First-principles data

ωB97M-V/SMD//B3LYP-D4 with no outer waters predicts that aqueous [Ti(C3H2O4)2(OH)(H2O)]⁻ (octahedral, singlet, ligand bound by 4 carboxyl O; ligand, in any protonation state: malonate) has an intrinsic atomic orbital charge on Ti of 1.49 e, a mean intrinsic atomic orbital charge per malonate ligand of -1.19 e, an intrinsic atomic orbital charge on the hydroxide ligand of -0.30 e, an intrinsic atomic orbital charge on the water ligand of 0.20 e and an intrinsic atomic orbital charge on the most positive H of 0.443 e.
ωB97M-V/SMD//B3LYP-D4 with no outer waters gives [TiO(C2H4NO2)2(OH)2]2- in aqueous media (distorted octahedral, singlet, ligand bound by 2 amine N and 1 carboxyl O; ligand, in any protonation state: glycinate) an intrinsic atomic orbital charge on Ti of 1.34 e, a mean intrinsic atomic orbital charge per glycinate ligand of -0.74 e, an intrinsic atomic orbital charge on the oxo ligand of -0.80 e, a mean intrinsic atomic orbital charge per hydroxide ligand of -0.53 e and an intrinsic atomic orbital charge on the most positive H of 0.385 e.
ωB97M-V/SMD//B3LYP-D4 with no outer waters gives the aqueous [Ti(H2PO4)(H3PO4)(OH)(H2O)3]²⁺ ion (octahedral, singlet, ligand bound by 2 phosphoryl O, protonated at phosphoryl O ×5; ligand, in any protonation state: phosphate) an intrinsic atomic orbital charge on Ti of 1.54 e, an intrinsic atomic orbital charge on the H2PO4 ligand of -0.31 e, an intrinsic atomic orbital charge on the H3PO4 ligand of 0.28 e, an intrinsic atomic orbital charge on the hydroxide ligand of -0.15 e, a mean intrinsic atomic orbital charge per water ligand of 0.22 e and an intrinsic atomic orbital charge on the most positive H of 0.460 e.